Calculated properties

With r2SCAN meta-GGA, we obtain for Se on As's site in InAl3As4 (P-43m) (an ordered alloy) a Bader charge on Se for defect charge state q = +1 of -1.42 e.